r2SCAN+rVV10 run on a bilayer of GaSe-type Ga2SSe (S-Ga-Ga-Se from the bottom) on ZrS2 with its upper layer shifted 1/6 of the cell's long diagonal from AbC CaaC stacking, sites lettered from the bottom, anions in capitals, strained to a common lattice, AbC AbbA is at 1/3 (remark: not checked against measurements) finished: energy relative to AbC AbbA stacking = 46.86 meV per unit cell, d_int (distance between the layers' facing atomic planes) = 3.420 Å, dipole potential step (upper vacuum relative to lower vacuum) = 315.0 mV
HSE06-D3(BJ) on r2SCAN+rVV10 geometries run on a bilayer of GaSe-type Ga2SeTe (Se-Ga-Ga-Te from the bottom) on ZrSe2 in AbC CaaC stacking, sites lettered from the bottom, anions in capitals, strained to a common lattice (remark: not checked against measurements; sensitive to the layer spacing, which this method didn't relax) finished: energy relative to AbC AbbA stacking = 133.48 meV per unit cell
DFT (LDA) run on a bilayer of GaSe-type Ga2SSe (S-Ga-Ga-Se from the bottom) on SnS2 in AbC BccB stacking, sites lettered from the bottom, anions in capitals, strained to a common lattice (remark: not checked against measurements) finished: energy relative to AbC AbbA stacking = 2.74 meV per unit cell, d_int (distance between the layers' facing atomic planes) = 2.925 Å, dipole potential step (upper vacuum relative to lower vacuum) = 287.0 mV, rigid-layer shear mode frequency = 17.8 cm⁻¹, layer-breathing mode (LBM) frequency for rigid layers = 31.8 cm⁻¹